Calculated properties

[RPBE] interstitial N at the Σ5 (310)[001] symmetric tilt grain boundary in bcc Mo, 1 N atom per 0.31 nm² of GB, loaded normal to the GB at 0 K, lateral dimensions fixed, 52-site bicrystal, minimum width 5.2 Å, GB spacing 13 Å, strain relative to the clean bicrystal length, tension positive: normal stress (at 0% strain) = -2.9 GPa, normal stress (at 3% strain) = 8.2 GPa, normal stress (at 6% strain) = 16.8 GPa